Simulation summary

Compound & Symmetry & Case & Theory & Computed band gap Eg [eV] & experiment \\
\hline
LaAgOSe & P4/nmm & +2% uniaxial strain along [001], other dimensions held & DD-RSH-CAM+SOC & 2.42 & - \\
Ba2Mg2P2O & P63/mmc, hexagonal & - & hybrid DFT (HSE06) & 1.91 & - \\
zinc-blende CdTe & F-43m, cubic & sheared by +3% between the [001] and [110] axes & MN15 & 2.33 & unstrained CdTe (F-43m): band gap = 1.45 eV (bulk) \\
Sr2Ag & Pnnm & at 1 GPa & AM05 & 0.00 & - \\
CsRbK2ZnAs2 & R3m, rhombohedral & - & r²SCAN+D4 & 0.91 & - \\
MgRh2NiC & P4/mmm, tetragonal & -2.4% equibiaxial strain in (110) & HISS & 0.00 & - \\
NiCu & P-6m2, hexagonal & same cell size and shape as PdCu & HSE03 & 0.00 & - \\
2H delafossite AuAlO2 & - & same cell size and shape as InAlO2 & LAK & 0.50 & - \\
Y2Rh4AlGa3 & Amm2 & - & DFT (PBEsol) & 0.00 & - \\
InGa4Al2As7 & R3m & - & hybrid DFT (HSE06) & 1.16 & - \\
Ni2AgSn2 & P3m1, trigonal & - & DFT (PBEsol) & 0.00 & - \\
Ag10InSn & C2/m, monoclinic & - & TM & 0.00 & - \\
CdBe4SSe4 & I-4m2, tetragonal & - & DD-r²SCANH & 3.75 & - \\
CaHfSb & P4/nmm, tetragonal & - & HSE12s & 0.00 & - \\
Cs2ThI6 & P-3m1 & - & LC-ωPBE & 8.85 & - \\
W4S5Se3 & P3m1 & at 1 GPa & rVV10 & 0.54 & - \\